Calculated properties

Ba2PtF6 (Cmce); DFT-r2SCAN; energy separation ΔE to the next valence band: 0.00 eV
monoclinic Y(TeO3)F (P21/m); DFT-r2SCAN; energy separation ΔE to the next valence band: 0.00 eV
LiCu2VSe4 (P-42m); DFT-r2SCAN; energy separation ΔE to the next valence band: 0.38 eV
tetragonal CsPb2Cl5; r2SCAN+rVV10; energy separation ΔE to the next valence band: 0.00 eV
monoclinic Cu2TiS3 (Cc); DFT-r2SCAN; energy separation ΔE to the next valence band: 0.18 eV
monoclinic CaAgBiSe3 (P21/m); r2SCAN+rVV10; energy separation ΔE to the next valence band: 0.19 eV
orthorhombic H2SeO4 (P212121); r2SCAN+rVV10; energy separation ΔE to the next valence band: 0.00 eV
monoclinic RbSrNbO4 (P21/m); DFT-r2SCAN; energy separation ΔE to the next valence band: 0.11 eV
orthorhombic Ag2CdF4 (Cmmm); DFT-r2SCAN; energy separation ΔE to the next valence band: 0.04 eV
Sm2O2(CN2) (P-3m1); DFT-r2SCAN; energy separation ΔE to the next valence band: 0.00 eV
rhombohedral NaTl4In3Br8 (R-3m); r2SCAN+rVV10; energy separation ΔE to the next valence band: 0.00 eV
monoclinic ZnInBrCl2 (P21/m); r2SCAN+rVV10; energy separation ΔE to the next valence band: 0.20 eV
C24H14N2 (P21); r2SCAN+rVV10; energy separation ΔE to the next valence band: 0.00 eV
monoclinic Rb2GeO2Se (C2/m); r2SCAN+rVV10; energy separation ΔE to the next valence band: 0.01 eV
K2LiAlP2 (Ibam); DFT-r2SCAN; energy separation ΔE to the next valence band: 0.46 eV
orthorhombic Cu2SiSe3 (Cmc21); DFT-r2SCAN; energy separation ΔE to the next valence band: 0.01 eV
antifluorite K2PtCl6; r2SCAN+rVV10; energy separation ΔE to the next valence band: 0.00 eV
monoclinic Ba3In2Se6 (C2/c); r2SCAN+rVV10; energy separation ΔE to the next valence band: 0.06 eV
TlWAsO6 (Ima2); DFT-r2SCAN; energy separation ΔE to the next valence band: 0.00 eV
cubic Cs2PbGeBr6 (Fm-3m); r2SCAN+rVV10; energy separation ΔE to the next valence band: 2.02 eV
monoclinic La8Ga2Ti2O19 (Pm); DFT-r2SCAN; energy separation ΔE to the next valence band: 0.00 eV
C20H12AgN3O3 (P-1); r2SCAN+rVV10; energy separation ΔE to the next valence band: 0.01 eV
TlTbTe2 (R-3m); r2SCAN+rVV10; energy separation ΔE to the next valence band: 0.91 eV
monoclinic AgAuS4 (P2/c); DFT-r2SCAN; energy separation ΔE to the next valence band: 0.00 eV